Crystal  Space group  System  Theory  Remark  Result
LaIr5  P6/mmm  crystal structure from r2SCAN  r2SCAN with spin–orbit coupling  -  ballistic conductance per unit area across the (0001) plane 0.921 ×10¹⁵ S/m²; ballistic conductance per unit area across the (10-10) plane 0.583 ×10¹⁵ S/m²; ballistic conductance per unit area across the (11-20) plane 0.591 ×10¹⁵ S/m²; ballistic conductance per unit area across the (10-11) plane 0.806 ×10¹⁵ S/m²
SrPd5  P6/mmm  -  TASK  not checked against measurements  ballistic conductance per unit area across the (0001) plane 0.819 ×10¹⁵ S/m²; ballistic conductance per unit area across the (10-10) plane 0.562 ×10¹⁵ S/m²; ballistic conductance per unit area across the (11-20) plane 0.572 ×10¹⁵ S/m²; ballistic conductance per unit area across the (10-11) plane 0.792 ×10¹⁵ S/m²; average Sharvin conductance per unit area over all plane orientations 0.712 ×10¹⁵ S/m²
WGe2  Pnma  at the r2SCAN equilibrium geometry, lattice constants ordered b < a < c  DFT-PBEsol  -  ballistic conductance per unit area across the (001) plane 0.111 ×10¹⁵ S/m²; ballistic conductance per unit area across the (100) plane 0.103 ×10¹⁵ S/m²; ballistic conductance per unit area across the (010) plane 0.145 ×10¹⁵ S/m²; ballistic conductance per unit area across the (110) plane 0.138 ×10¹⁵ S/m²; ballistic conductance per unit area across the (101) plane 0.113 ×10¹⁵ S/m²; ballistic conductance per unit area across the (011) plane 0.142 ×10¹⁵ S/m²
YGa6  P4/nbm  crystal structure from r2SCAN  DFT-r2SCAN  -  ballistic conductance per unit area across the (001) plane 0.198 ×10¹⁵ S/m²; ballistic conductance per unit area across the (100) plane 0.308 ×10¹⁵ S/m²; ballistic conductance per unit area across the (110) plane 0.353 ×10¹⁵ S/m²; ballistic conductance per unit area across the (101) plane 0.278 ×10¹⁵ S/m²; ballistic conductance per unit area across the (111) plane 0.318 ×10¹⁵ S/m²
L12 VRh3  -  crystal structure from r2SCAN  DFT-r2SCAN  -  ballistic conductance per unit area across the (001) plane 0.843 ×10¹⁵ S/m²; ballistic conductance per unit area across the (110) plane 0.785 ×10¹⁵ S/m²; ballistic conductance per unit area across the (111) plane 0.802 ×10¹⁵ S/m²
ZrCd  P4/nmm  crystal structure from r2SCAN  DFT-HSE06  -  ballistic conductance per unit area across the (001) plane 0.341 ×10¹⁵ S/m²; ballistic conductance per unit area across the (100) plane 0.580 ×10¹⁵ S/m²; ballistic conductance per unit area across the (110) plane 0.625 ×10¹⁵ S/m²; ballistic conductance per unit area across the (101) plane 0.571 ×10¹⁵ S/m²; ballistic conductance per unit area across the (111) plane 0.621 ×10¹⁵ S/m²
delta-Ni5Ga3  -  in the setting with a < b  DFT-PBEsol  not checked against measurements  ballistic conductance per unit area across the (111) plane 0.587 ×10¹⁵ S/m²; average Sharvin conductance per unit area over all plane orientations 0.583 ×10¹⁵ S/m²
PdBe12  I4/mmm  r2SCAN structure  DFT-HSE06  -  ballistic conductance per unit area across the (001) plane 0.395 ×10¹⁵ S/m²; ballistic conductance per unit area across the (100) plane 0.307 ×10¹⁵ S/m²; ballistic conductance per unit area across the (110) plane 0.285 ×10¹⁵ S/m²; ballistic conductance per unit area across the (101) plane 0.383 ×10¹⁵ S/m²; ballistic conductance per unit area across the (111) plane 0.373 ×10¹⁵ S/m²
B2 ScRu  -  -  DFT-PBEsol  not checked against measurements  ballistic conductance per unit area across the (001) plane 1.11 ×10¹⁵ S/m²; ballistic conductance per unit area across the (110) plane 1.24 ×10¹⁵ S/m²; ballistic conductance per unit area across the (111) plane 1.28 ×10¹⁵ S/m²; average Sharvin conductance per unit area over all plane orientations 1.22 ×10¹⁵ S/m²
tetragonal Pt2Si  -  crystal structure from r2SCAN  LAK  -  ballistic conductance per unit area across the (001) plane 0.976 ×10¹⁵ S/m²; ballistic conductance per unit area across the (100) plane 0.498 ×10¹⁵ S/m²; ballistic conductance per unit area across the (110) plane 0.541 ×10¹⁵ S/m²; ballistic conductance per unit area across the (101) plane 0.694 ×10¹⁵ S/m²; ballistic conductance per unit area across the (111) plane 0.625 ×10¹⁵ S/m²
SrAg2Ge2  I4/mmm  crystal structure from r2SCAN  DFT-HSE06  -  ballistic conductance per unit area across the (001) plane 0.534 ×10¹⁵ S/m²; ballistic conductance per unit area across the (100) plane 0.423 ×10¹⁵ S/m²; ballistic conductance per unit area across the (110) plane 0.429 ×10¹⁵ S/m²; ballistic conductance per unit area across the (101) plane 0.443 ×10¹⁵ S/m²; ballistic conductance per unit area across the (111) plane 0.434 ×10¹⁵ S/m²
Lu6MoSb2  P-62m  crystal structure from r2SCAN  r2SCAN with spin–orbit coupling  without dispersion, so weakly bound layers or chains may lie too far apart  ballistic conductance per unit area across the (0001) plane 0.0516 ×10¹⁵ S/m²; ballistic conductance per unit area across the (10-10) plane 0.0824 ×10¹⁵ S/m²; ballistic conductance per unit area across the (11-20) plane 0.0838 ×10¹⁵ S/m²; ballistic conductance per unit area across the (10-11) plane 0.0613 ×10¹⁵ S/m²
LaPtGa  Pnma  at the r2SCAN equilibrium geometry, lattice constants ordered b < a < c  DFT-HSE06  -  ballistic conductance per unit area across the (001) plane 0.288 ×10¹⁵ S/m²; ballistic conductance per unit area across the (100) plane 0.307 ×10¹⁵ S/m²; ballistic conductance per unit area across the (010) plane 0.339 ×10¹⁵ S/m²; ballistic conductance per unit area across the (110) plane 0.346 ×10¹⁵ S/m²; ballistic conductance per unit area across the (101) plane 0.304 ×10¹⁵ S/m²; ballistic conductance per unit area across the (011) plane 0.333 ×10¹⁵ S/m²
AuCu3-type YIn3  Pm-3m  crystal structure from r2SCAN  LAK  -  ballistic conductance per unit area across the (001) plane 0.645 ×10¹⁵ S/m²; ballistic conductance per unit area across the (110) plane 0.644 ×10¹⁵ S/m²; ballistic conductance per unit area across the (111) plane 0.631 ×10¹⁵ S/m²
Y2Al  Pnma  at the r2SCAN equilibrium geometry, lattice constants ordered b < a < c  LAK  -  ballistic conductance per unit area across the (001) plane 0.308 ×10¹⁵ S/m²; ballistic conductance per unit area across the (100) plane 0.313 ×10¹⁵ S/m²; ballistic conductance per unit area across the (010) plane 0.238 ×10¹⁵ S/m²; ballistic conductance per unit area across the (110) plane 0.280 ×10¹⁵ S/m²; ballistic conductance per unit area across the (101) plane 0.297 ×10¹⁵ S/m²; ballistic conductance per unit area across the (011) plane 0.266 ×10¹⁵ S/m²
delta′-Al3Li  Pm-3m  -  DFT-r2SCAN  not checked against measurements  ballistic conductance per unit area across the (001) plane 0.916 ×10¹⁵ S/m²; ballistic conductance per unit area across the (110) plane 0.924 ×10¹⁵ S/m²; ballistic conductance per unit area across the (111) plane 0.900 ×10¹⁵ S/m²; average Sharvin conductance per unit area over all plane orientations 0.918 ×10¹⁵ S/m²
Ti2InC  P63/mmc  -  DFT-HSE06  not checked against measurements  ballistic conductance per unit area across the (0001) plane 0.134 ×10¹⁵ S/m²; ballistic conductance per unit area across the (10-10) plane 0.465 ×10¹⁵ S/m²; ballistic conductance per unit area across the (11-20) plane 0.435 ×10¹⁵ S/m²; ballistic conductance per unit area across the (10-11) plane 0.459 ×10¹⁵ S/m²; average Sharvin conductance per unit area over all plane orientations 0.376 ×10¹⁵ S/m²
Ni3Si  Pm-3m  -  LAK  not checked against measurements  ballistic conductance per unit area across the (001) plane 0.313 ×10¹⁵ S/m²; ballistic conductance per unit area across the (110) plane 0.348 ×10¹⁵ S/m²; ballistic conductance per unit area across the (111) plane 0.351 ×10¹⁵ S/m²; average Sharvin conductance per unit area over all plane orientations 0.342 ×10¹⁵ S/m²
YNiGe3  Cmmm  r2SCAN structure, axes a < c < b  DFT-r2SCAN  -  ballistic conductance per unit area across the (001) plane 0.415 ×10¹⁵ S/m²; ballistic conductance per unit area across the (100) plane 0.448 ×10¹⁵ S/m²; ballistic conductance per unit area across the (010) plane 0.197 ×10¹⁵ S/m²; ballistic conductance per unit area across the (110) plane 0.441 ×10¹⁵ S/m²; ballistic conductance per unit area across the (101) plane 0.400 ×10¹⁵ S/m²; ballistic conductance per unit area across the (011) plane 0.409 ×10¹⁵ S/m²
La3Ir2  R-3  crystal structure from r2SCAN  r2SCAN with spin–orbit coupling  the structure isn't fully relaxed  ballistic conductance per unit area across the (0001) plane 0.188 ×10¹⁵ S/m²; ballistic conductance per unit area across the (10-10) plane 0.211 ×10¹⁵ S/m²; ballistic conductance per unit area across the (11-20) plane 0.209 ×10¹⁵ S/m²; ballistic conductance per unit area across the (10-11) plane 0.209 ×10¹⁵ S/m²
TiPtSi  Pnma  r2SCAN structure, axes b < a < c  DFT-r2SCAN  -  ballistic conductance per unit area across the (001) plane 0.0809 ×10¹⁵ S/m²; ballistic conductance per unit area across the (100) plane 0.0646 ×10¹⁵ S/m²; ballistic conductance per unit area across the (010) plane 0.0882 ×10¹⁵ S/m²; ballistic conductance per unit area across the (110) plane 0.0839 ×10¹⁵ S/m²; ballistic conductance per unit area across the (101) plane 0.0697 ×10¹⁵ S/m²; ballistic conductance per unit area across the (011) plane 0.0868 ×10¹⁵ S/m²
CaPdPb  Pnma  at the r2SCAN equilibrium geometry, lattice constants ordered b < a < c  LAK  -  ballistic conductance per unit area across the (001) plane 0.388 ×10¹⁵ S/m²; ballistic conductance per unit area across the (100) plane 0.303 ×10¹⁵ S/m²; ballistic conductance per unit area across the (010) plane 0.375 ×10¹⁵ S/m²; ballistic conductance per unit area across the (110) plane 0.355 ×10¹⁵ S/m²; ballistic conductance per unit area across the (101) plane 0.365 ×10¹⁵ S/m²; ballistic conductance per unit area across the (011) plane 0.395 ×10¹⁵ S/m²
SrMgIn3  I-4m2  crystal structure from r2SCAN  DFT-PBEsol  -  ballistic conductance per unit area across the (001) plane 0.237 ×10¹⁵ S/m²; ballistic conductance per unit area across the (100) plane 0.335 ×10¹⁵ S/m²; ballistic conductance per unit area across the (110) plane 0.366 ×10¹⁵ S/m²; ballistic conductance per unit area across the (101) plane 0.327 ×10¹⁵ S/m²; ballistic conductance per unit area across the (111) plane 0.357 ×10¹⁵ S/m²
Al2Y  Fd-3m  r2SCAN structure  DFT-r2SCAN  -  ballistic conductance per unit area across the (001) plane 0.421 ×10¹⁵ S/m²; ballistic conductance per unit area across the (110) plane 0.429 ×10¹⁵ S/m²; ballistic conductance per unit area across the (111) plane 0.424 ×10¹⁵ S/m²
CaPdCd2  Pnma  r2SCAN structure, axes c < a < b  DFT-HSE06  -  ballistic conductance per unit area across the (001) plane 0.427 ×10¹⁵ S/m²; ballistic conductance per unit area across the (100) plane 0.461 ×10¹⁵ S/m²; ballistic conductance per unit area across the (010) plane 0.514 ×10¹⁵ S/m²; ballistic conductance per unit area across the (110) plane 0.501 ×10¹⁵ S/m²; ballistic conductance per unit area across the (101) plane 0.441 ×10¹⁵ S/m²; ballistic conductance per unit area across the (011) plane 0.450 ×10¹⁵ S/m²
CsCl-type RhZn  -  -  DFT-r2SCAN  not checked against measurements  ballistic conductance per unit area across the (001) plane 1.04 ×10¹⁵ S/m²; ballistic conductance per unit area across the (110) plane 1.01 ×10¹⁵ S/m²; ballistic conductance per unit area across the (111) plane 1.01 ×10¹⁵ S/m²; average Sharvin conductance per unit area over all plane orientations 1.02 ×10¹⁵ S/m²
Ba2MgIr4Ge4  Cmcm  at the r2SCAN equilibrium geometry, lattice constants ordered b < a < c  DFT-PBEsol  -  ballistic conductance per unit area across the (111) plane 0.194 ×10¹⁵ S/m²
LaAuGe  P63mc  crystal structure from r2SCAN  DFT-PBEsol  -  ballistic conductance per unit area across the (0001) plane 0.0648 ×10¹⁵ S/m²; ballistic conductance per unit area across the (10-10) plane 0.122 ×10¹⁵ S/m²; ballistic conductance per unit area across the (11-20) plane 0.121 ×10¹⁵ S/m²; ballistic conductance per unit area across the (10-11) plane 0.117 ×10¹⁵ S/m²
Mg2Ni3Si Laves phase  -  -  TASK  not checked against measurements  ballistic conductance per unit area across the (0001) plane 0.656 ×10¹⁵ S/m²; ballistic conductance per unit area across the (10-10) plane 0.339 ×10¹⁵ S/m²; ballistic conductance per unit area across the (11-20) plane 0.332 ×10¹⁵ S/m²; ballistic conductance per unit area across the (10-11) plane 0.356 ×10¹⁵ S/m²; average Sharvin conductance per unit area over all plane orientations 0.451 ×10¹⁵ S/m²
SrRu2As2  I4/mmm  crystal structure from r2SCAN  DFT-HSE06  -  ballistic conductance per unit area across the (001) plane 0.290 ×10¹⁵ S/m²; ballistic conductance per unit area across the (100) plane 0.294 ×10¹⁵ S/m²; ballistic conductance per unit area across the (110) plane 0.290 ×10¹⁵ S/m²; ballistic conductance per unit area across the (101) plane 0.306 ×10¹⁵ S/m²; ballistic conductance per unit area across the (111) plane 0.296 ×10¹⁵ S/m²
Ba3Pb5  Cmcm  r2SCAN structure, axes b < a < c  r2SCAN with spin–orbit coupling  -  ballistic conductance per unit area across the (111) plane 0.145 ×10¹⁵ S/m²
L12 Pt3Ga  -  crystal structure from r2SCAN  DFT-r2SCAN  the lattice has imaginary phonons at 295 K in one or more functionals  ballistic conductance per unit area across the (001) plane 0.678 ×10¹⁵ S/m²; ballistic conductance per unit area across the (110) plane 0.655 ×10¹⁵ S/m²; ballistic conductance per unit area across the (111) plane 0.673 ×10¹⁵ S/m²